Calculations on a Pca2_1 Hf0.5Zr0.5O2 (001) slab in vacuum (8 cation layers) (after uptake of 2 H2O on each of the two surfaces of a 26 Å² cell, polar axis [001], Hf and Zr occupying alternate planes, face polarity assigned from the original cut) with r2SCAN+rVV10 (remark: not checked against measurements; the film left that phase as it relaxed, and what it became depends on the search; sensitive to the arrangement of H) yield a vacuum level at the polarization's positive face minus that at its negative face of 0.00 eV.
With r2SCAN+rVV10, we obtain for a Pca2_1 HfO2 (001) slab in vacuum (6 cation layers) (polar axis: c, cell area: 26 Å², H2O uptake: 2 per face per cell, face labels: as-cut polarization) (remark: not checked against measurements; the film left that phase as it relaxed, and what it became depends on the search; sensitive to the arrangement of H) a vacuum level at the polarization's positive face minus that at its negative face of 0.01 eV.